Computed values

LAK on r2SCAN geometries run on amorphous oxide of In and Ga in the atomic ratio 1:2, O atom (bonded to 1 In and 2 Ga; to 2 In and 2 Ga without the defect; 3.79 Å from the defect) at an O vacancy holding one H (charge -1; as H on metal; the missing O was bonded to 3 Ga; nearest metals Ga at 2.0 Å, Ga at 2.0 Å, Ga at 2.6 Å, In at 3.2 Å and Ga at 3.3 Å) (remark: such values missed their lab check; a learned potential made the glass; metals trap two of the electrons, and in HSE06 such forms are almost never as stable as charge +1) finished: quadrupole coupling C_Q of ¹⁷O = 4.47 MHz
HSE06 on r2SCAN geometries run on a-InGaZnO (In:Ga:Zn = 3:1:2), O atom (bonded to 1 In and 2 Ga; 3.58 Å from the defect) at an O vacancy holding one H (charge +1; as H on metal; the missing O was bonded to 1 In and 2 Zn; nearest metals Zn at 1.9 Å, Zn at 2.0 Å, In at 2.1 Å, In at 3.3 Å and Ga at 3.4 Å) (remark: such values missed their lab check; a learned potential made the glass) finished: quadrupole coupling C_Q of ¹⁷O = 4.52 MHz
HSE06 on r2SCAN geometries run on amorphous oxide of In and Zn in the atomic ratio 1:2, O atom (bonded to 4 Zn; 3.37 Å from the defect) at interstitial H (charge -1; as H on metal; nearest metals Zn at 1.7 Å, Zn at 1.7 Å, Zn at 2.6 Å, Zn at 2.7 Å and Zn at 2.9 Å) (remark: such values missed their lab check; a learned potential made the glass; usually not the lowest form at this charge; includes a lasting rearrangement of the glass) finished: quadrupole coupling C_Q of ¹⁷O = -3.23 MHz
HSE06 on r2SCAN geometries run on amorphous In2O3, O atom (bonded to 3 In at 2.06 to 2.12 Å) (the lower in coupling of 2 such), defect-free, quenched sample 6 (remark: such values missed their lab check; a learned potential made the glass) finished: quadrupole coupling C_Q of ¹⁷O = 5.14 MHz
LAK on r2SCAN geometries run on amorphous In-Ga oxide (In:Ga = 1:1), O atom (bonded to 2 In and 1 Ga; 2.80 Å from the defect) at an O vacancy with one H 4.3 Å away (charge -1; as H on metal; the missing O was bonded to 1 In and 2 Ga; the metals nearest to the vacant site are Ga at 1.6 Å, Ga at 1.7 Å, In at 1.8 Å, Ga at 2.7 Å and Ga at 4.2 Å) (remark: such values missed their lab check; a learned potential made the glass; metals trap two of the electrons, and in HSE06 such forms are almost never as stable as charge +1) finished: quadrupole coupling C_Q of ¹⁷O = 3.24 MHz
LAK on r2SCAN geometries run on amorphous Ga-Zn oxide (Ga:Zn = 2:1), O atom (bonded to 2 Ga and 2 Zn; 2.81 Å from the defect) at an O vacancy holding one H (charge -1; as H on metal; the missing O was bonded to 2 Ga and 1 Zn; nearest metals Ga at 1.7 Å, Zn at 2.0 Å, Ga at 2.5 Å, Zn at 3.0 Å and Ga at 3.1 Å) (remark: such values missed their lab check; a learned potential made the glass; metals trap two of the electrons) finished: quadrupole coupling C_Q of ¹⁷O = -3.69 MHz
HSE06 on r2SCAN geometries run on amorphous In-Ga oxide (In:Ga = 2:1), O atom (neighbours Ga at 2.08 Å (which has 5 O), In at 2.17 Å (4 O), In at 2.25 Å (5 O), In at 2.32 Å (6 O); 3.05 Å from the defect) at an O vacancy (charge +2; the missing O was bonded to 3 In; nearest metals In at 2.3 Å, In at 2.6 Å, Ga at 2.9 Å, In at 3.3 Å and Ga at 3.4 Å) (remark: such values missed their lab check; a learned potential made the glass) finished: quadrupole coupling C_Q of ¹⁷O = 5.49 MHz, field-gradient asymmetry η = 0.77
HSE06 on r2SCAN geometries run on amorphous In-Ga-Zn oxide (In:Ga:Zn = 3:2:1), O atom (bonded to 1 In, 1 Ga and 1 Zn; 3.45 Å from the defect) at an O vacancy holding two H (charge +2; as one H on metal and a hydroxyl; the missing O was bonded to 2 In and 2 Ga; nearest metals Ga at 1.7 Å, In at 2.3 Å, In at 2.4 Å, Ga at 2.6 Å and In at 3.5 Å) (remark: such values missed their lab check; a learned potential made the glass) finished: quadrupole coupling C_Q of ¹⁷O = 4.82 MHz
HSE06 on r2SCAN geometries run on a-InGaZnO (In:Ga:Zn = 5:1:6), O atom (bonded to 3 In; 2.85 Å from the defect) at an O vacancy holding one H (charge +1; as H on metal; the missing O was bonded to 3 In and 1 Ga; nearest metals Ga at 1.7 Å, In at 2.4 Å, In at 2.4 Å, In at 2.8 Å and Zn at 3.5 Å) (remark: such values missed their lab check; a learned potential made the glass) finished: quadrupole coupling C_Q of ¹⁷O = 5.55 MHz
HSE06 on r2SCAN geometries run on amorphous oxide of Ga and Zn in the atomic ratio 1:2, O atom (bonded to 1 Ga and 3 Zn; 3.66 Å from the defect) at an O vacancy with one H 3.9 Å away (charge -1; as H on metal; the missing O was bonded to 4 Zn; the metals nearest to the vacant site are Zn at 1.6 Å, Zn at 1.8 Å, Zn at 1.9 Å, Zn at 2.1 Å and Zn at 2.9 Å) (remark: such values missed their lab check; a learned potential made the glass; it may ionize in a larger cell; metals trap two of the electrons, and in HSE06 such forms are almost never as stable as charge +1) finished: quadrupole coupling C_Q of ¹⁷O = -3.96 MHz
HSE06 on r2SCAN geometries run on a-InGaZnO (In:Ga:Zn = 1:3:2), O atom (bonded to 2 Ga and 1 Zn; 3.26 Å from the defect) at interstitial H (charge -1; as H on metal; nearest metals Zn at 1.7 Å, Zn at 1.7 Å, Ga at 2.6 Å, Ga at 3.0 Å and Zn at 3.6 Å) (remark: such values missed their lab check; a learned potential made the glass; usually not the lowest form at this charge) finished: quadrupole coupling C_Q of ¹⁷O = -3.89 MHz
LAK on r2SCAN geometries run on amorphous oxide of Ga and Zn in the atomic ratio 1:1, O atom (bonded to 1 Ga and 3 Zn; 3.61 Å from the defect) at an O vacancy (charge +2; the missing O was bonded to 3 Ga; nearest metals Ga at 1.8 Å, Ga at 2.2 Å, Ga at 2.5 Å, Zn at 2.9 Å and Zn at 3.8 Å) (remark: such values missed their lab check; a learned potential made the glass; includes a lasting rearrangement of the glass) finished: quadrupole coupling C_Q of ¹⁷O = -1.13 MHz